r2SCAN+rVV10 shifted to the HSE06 gap run on Cs₅(AsO₄)F₂ (#38) finished: long-wavelength refractive index = 1.63, optical permittivity ε_opt = 2.65, index of refraction at 589 nm = 1.64, Δn (long-wavelength limit) = 0.009, refractive-index anisotropy at 589 nm = 0.011, νd = 54
r²SCAN run on Y₄NiAl (#11) finished: D(EF) = 0.80 per eV per atom
r²SCAN run on ScRhAgIn (#216) finished: D(EF) = 0.55 per eV per atom
r²SCAN run on stannic oxide (#87) finished: avg. Bader vol. (Sn) = 10.3 Å³, avg. Bader vol. (O) = 15.1 Å³